Calculated properties

Q: What does PBE give for KNa5O3 (C2/m)?
A: The bulk modulus is 25 GPa.

Q: What does r2SCAN+rVV10 give for CsGeCl3 (P2_12_12_1)?
A: The volume is 31.2 Å³/atom.

Task: estimate the PBE result for RbCaSb (P4/nmm).
Answer: density 3.28 g/cm³ and cohesive energy 2.61 eV/atom

Task: estimate the r²SCAN result for Mg2OsN4 (I-42d).
Answer: net magnetic moment 0.00 μB/atom

Task: estimate the HSE06 result for GaVO4 (I-4).
Answer: calculated least direct gap 5.28 eV

Task: estimate the r2SCAN+rVV10 result for PdGeS (Pmn2_1).
Answer: density 6.67 g/cm³, cohesive energy 4.34 eV/atom and states at Fermi level 0.084 per eV per atom

Q: What does HSE06 give for Rb2Mn3SnAs4 (Cm)?
A: The calculated band gap is 0.68 eV.

Q: What does PET-MAD, by classical dynamics give for WCoSi (Cmcm) (element: Co, temperature: 1200, vacancies: 2) (remark: an upper limit)?
A: The log10 of Co's tracer diffusion coefficient (or its upper limit) at 1200 K with 2% of its sites empty, in dynamics under a universal potential is -8.18 cm²/s.

Task: estimate the PBE result for Nb2CAs MAX phase.
Answer: shear modulus 121 GPa and Young's modulus 304 GPa

Q: What does r2SCAN+D4 give for CdSbO3 (R3)?
A: The formation energy is -1.39 eV/atom.

Q: What does r²SCAN give for KC4N3 (P-6m2)?
A: The density is 2.23 g/cm³, the energy above competing phases is 221 meV/atom and the cohesive energy is 5.68 eV/atom.

Q: What does r2SCANh give for LiBeBN2 (Cccm)?
A: The calculated least direct gap is 5.36 eV, the density is 1.87 g/cm³ and the energy above competing phases is 82 meV/atom.